DFT results

crystal & symmetry & case & theory & remark & result \\
\hline
B2 TiRu & - & +2.25% shear, axes [110] and [001] & PET-OMAD-S (machine-learned potential) & - & energy relative to the unstrained cell 1.888 meV/atom; shear stress 1.890 GPa \\
Wadsley–Roth Nb12WO33 & - & (100) in-plane biaxial strain of +1%, no out-of-plane cell relaxation & DFT (r2SCAN) & - & energy relative to the unstrained cell 3.374 meV/atom; mean in-plane stress, positive in tension 3.782 GPa \\
2H-copper aluminum dioxide & - & +6.75% shear, axes [1-100] and [0001] & rigid-ion Morse (force field) & - & energy relative to the unstrained cell -3.931 meV/atom; shear stress -1.767 GPa \\
rhombohedral LaCuO3 & R-3c & uniaxial strain ∥ [11-20]: +2%, transverse dimensions constant & PET-MAD-S 1.6 (machine-learned potential) & - & energy relative to the unstrained cell 3.429 meV/atom; uniaxial stress, positive in tension 4.869 GPa \\
tetragonal Li2EuGeS4 & I-42m & +0.75% equibiaxial strain in (100) & PET-OMat-S (machine-learned potential) & - & energy relative to the unstrained cell 0.578 meV/atom; mean in-plane stress, positive in tension 0.578 GPa \\
ZrRuCo4 & F-43m & +2% biaxial strain in the (001) plane, other dimensions held & DFT (PBEsol) & doubtful & energy relative to the unstrained cell 14.33 meV/atom \\
Pt2NiSi3 & R3m & -3% biaxial strain in the (11-20) plane & PET-MAD-S 1.6 (machine-learned potential) & - & energy relative to the unstrained cell 12.64 meV/atom; mean in-plane stress, positive in tension -4.023 GPa \\
tetragonal Li10Zn4O9 & P42/nmc & +0.5% equibiaxial strain in (001) & rigid-ion Morse (force field) & - & energy relative to the unstrained cell 0.156 meV/atom; mean in-plane stress, positive in tension 0.581 GPa \\
CoNi3Cu2 & P3m1 & +1.2% uniaxial strain along [11-20] & EAM (force field) & - & energy relative to the unstrained cell 0.940 meV/atom; uniaxial stress, positive in tension 2.182 GPa \\
monoclinic Hg2Ge2PAs3 & C2 & +0.5% equibiaxial strain in (001) & SG4 & - & energy relative to the unstrained cell 0.406 meV/atom; mean in-plane stress, positive in tension 0.600 GPa \\
tetragonal AgZnNbO4 & I-4 & (001) in-plane biaxial strain of +1.5%, no out-of-plane cell relaxation & PET-OMat-S+D3(BJ) (machine-learned potential) & - & energy relative to the unstrained cell 2.252 meV/atom; mean in-plane stress, positive in tension 1.405 GPa \\
CoPtNiSi3 & Pmm2 & -1% biaxial strain in the (100) plane & PET-OMat-S (machine-learned potential) & doubtful: it relaxed to a cell whose proportions differ from the given one's by over 8% & energy relative to the unstrained cell 0.210 meV/atom; mean in-plane stress, positive in tension -0.205 GPa \\